Simulation summary

compound; symmetry; case; method; remark; substitution energy E_sub [eV]
Au3NbTe4; P-43m, cubic; cadmium replacing gold, sublattice concentration 1/12; PET-OMat-S (machine-learned potential); -; -0.02
Cu2InGaSe4; I-42m; Zn substituting for Ga, 1 in 4; HSE06; doubtful: it includes the strain energy of another functional's geometry; 0.70
AgAl3As2Te2; P-4m2; Cu substituting for Ag, 1 in 4; PET-OMat-S+D3(BJ) (machine-learned potential); -; 0.03
rhombohedral CaC6; -; lanthanum replacing calcium, sublattice concentration 1/8; r²SCAN; doubtful; -0.38
Ta2N; P-31m, trigonal; ruthenium replacing tantalum, sublattice concentration 1/18; r²SCAN; -; 2.09
D022 Pd3In; -; rhenium replacing palladium (site 2 of 2), sublattice concentration 1/24; optPBE-vdW; doubtful: it includes the strain energy of another functional's geometry; 2.57
SrAu2In; R-3m, rhombohedral; lead replacing indium, sublattice concentration 1/8; r²SCAN+rVV10; -; 0.52
FeRh2In; Fm-3m; Cu substituting for Rh, 1 in 16; PET-OMat-S (machine-learned potential); -; 0.77
HfTiNi2Ge4; P4mm, tetragonal; tantalum replacing hafnium, sublattice concentration 1/4; r²SCAN; -; 1.04
Be2Si2P3As; C2, monoclinic; tin replacing silicon, sublattice concentration 1/16; PET-OMat-S (machine-learned potential); -; 0.73
chalcopyrite CdGeP2; I-42d; Sn substituting for P, 1 in 16; HSE06; doubtful: it includes the strain energy of another functional's geometry; 1.69
Zr2IrCo; P4/mmm, tetragonal; niobium replacing zirconium, sublattice concentration 1/16; PBEsol; not the ground state; 0.95